At the TASK level, cubic SrSnO3 (Pm-3m) (remark: doubtful) shows a reciprocal of the direction-averaged inverse hole effective mass of 1.091 mₑ.
At the mBJ level, rhombohedral GeSe (R3m, No. 160) shows a reciprocal of the direction-averaged inverse hole effective mass of 0.147 mₑ.
According to r2SCAN+rVV10, monoclinic SiGe (Cm, No. 8) (biaxially strained by +1% in the (001) plane) has a reciprocal of the direction-averaged inverse hole effective mass of 0.154 mₑ, a strain-induced change in total energy of 2.628 meV/atom and a mean in-plane stress σ_∥ (positive = tensile) of 1.969 GPa.
According to DFT (PBEsol), rhombohedral FeBiO3 (R3m, No. 160) (remark: doubtful) has a reciprocal of the direction-averaged inverse hole effective mass of 1.261 mₑ.
At the DFT (PBEsol) level, orthorhombic NbPb2ScO6 (Pmm2, No. 25) (biaxially strained by -1% in the (010) plane) (remark: doubtful) shows a reciprocal of the direction-averaged inverse hole effective mass of 0.502 mₑ.
According to DFT (r2SCAN), an ultrathin sheet of Mo2W2S5Se3 (uniaxially strained in-plane by +3.6%, normal to a shortest lattice vector, remaining dimensions unchanged) has a reciprocal of the direction-averaged inverse hole effective mass of 1.893 mₑ, a strain-induced change in total energy of 15.14 meV/atom and a uniaxial membrane stress (negative in compression) of 4.395 N/m.
At the DFT (r2SCAN) level, PbTiO3 (Pm-3m) (on the lattice of PbZrO3) (remark: doubtful) shows a reciprocal of the direction-averaged inverse hole effective mass of 1.723 mₑ.
According to PBE+D3(BJ), rhombohedral Bi6PbSe10 (R-3m, No. 166) (remark: doubtful: the gap is so narrow that the bands may be inverted) has a reciprocal of the direction-averaged inverse hole effective mass of 0.126 mₑ.